First-principles data

DFT (PBE) predicts that the (010) surface of ZrO2 (space group Pca21) (10.2 Å film) has an electron affinity of 3.77 eV. As measured, ZrO2 (phase not stated) has an electron affinity of 2.5 eV. rSCAN predicts that a neutral germanium vacancy (V_{Ge}) (site 1 of 2) in HfSnGe₂Si₂N₈ (space group P1) (28 atoms per supercell, pure elements as reference) (remark: doubtful: it includes the strain energy of another functional's geometry) has a formation energy of 6.54 eV. DFT (PBEsol) gives Nb₃Al₈ (space group C2/m) a density of states within about 0.4 eV of the Fermi level of 0.426 states/eV per atom. DFT (PBEsol) predicts that the (100) facet of CoAg₂Cu (space group Ama2) (t_film = 6.5 Å) has a density of states within about 0.2 eV of the Fermi level of 1.066 states/eV per atom, a spin polarisation near the Fermi level of -57.65 % and a largest spin moment on one atom of 1.648 μB. DFT (PBE) predicts that a two-dimensional crystal of Td-WTe₂ (thickness of 3 layers) has a density of states within about 0.2 eV of the Fermi level of 0.203 states/eV per atom. vdW-DF2 predicts that the (010) facet of TiGeO₄ (space group Cmmm) (t_film = 6.5 Å) has an ionization energy of 8.10 eV. r2SCAN meta-GGA predicts that the (100) facet of Ga₂AlSbAs₂ (space group I4̄m2) (t_film = 4.1 Å) has a calculated smallest direct gap of 1.355 eV. WC predicts that a neutral copper-on-sulfur antisite defect (Cu_{S}) (5-fold site) in covellite CuS (cell size N_atoms = 36) has a density of states within about 0.4 eV of the Fermi level of 0.282 states/eV per atom. DFT-LDA gives a two-dimensional crystal of Ge₂Sb₄SeTe₇ (space group Cm) (1-layer) (remark: doubtful) an ionization energy of 4.77 eV. DFT (PBE) gives the (110) facet of bcc W (t_film = 6.7 Å) a density of states within about 0.2 eV of the Fermi level of 0.871 states/eV per atom. PET-OMAD-S (machine-learned potential) predicts that the (112̄0) facet of WC-type NbN (space group P6̄m2) (t_film = 7.3 Å) has a surface energy of 2.86 J/m². PET-OMat-S (machine-learned potential) gives the (010) surface of FeCoB2 (space group Pmc21) (3.9 Å film) a surface energy of 2.83 J/m². r²SCAN+D3(BJ) gives PbZnTe₂ (space group P6₃mc) a calculated band gap of 0.55 eV. DFT (PBEsol) gives a two-dimensional crystal of 3R-NbS₂ (space group R3m) (thickness of 3 layers) a calculated band gap of 0.00 eV. When bulk NbS2 (phase not stated) is measured, the band gap is 0 eV (a metal, no gap). DFT (PBE) gives a two-dimensional crystal of WMoO₆ (space group Pm) (thickness of 2 layers) (remark: doubtful) an electron affinity of 8.20 eV. DFT-LDA gives ZrTa₂C₃ (space group I4/mmm) (remark: doubtful: it includes the strain energy of another functional's geometry) a formation energy of -0.82 eV per atom. DFT (PBE) gives Ag3NbS4 (space group P-43m) an electron effective mass of 1.34 electron masses. MACE-MPA-0 (machine-learned potential) gives bismuth replacing arsenic (Bi_{As}) in Cu2Sb-type Mn₂As (1 out of 8) a substitution energy of 2.11 eV. DFT (PBE) gives the (110) facet of L10 NiPt (t_film = 7.7 Å) a work function of 5.25 eV. r2SCAN meta-GGA predicts that a neutral Pd-on-Se antisite (next to 3 Ta) in a sheet of PdTa2Se5 (32-atom cell) (remark: doubtful) has a work function of 5.03 eV. PW91 gives a (0001)-oriented slab of FeCo₂ (~12 Å slab cut parallel to {111} of the cubic parent structure, with Pt occupying the outermost Co sites) a work function of 5.14 eV. PBE0@PBE predicts that a two-dimensional crystal of InGaSe₂ (space group P3m1) (thickness of 3 layers) (remark: doubtful) has an electron affinity of 3.86 eV. HSE06@PBE gives the (010) facet of BeZnSTe (space group Cm) (t_film = 7.7 Å) a calculated band gap of 3.21 eV. DFT (PBEsol) predicts that a sheet of Ga2SeS (remark: doubtful) has an ionization energy of 5.92 eV.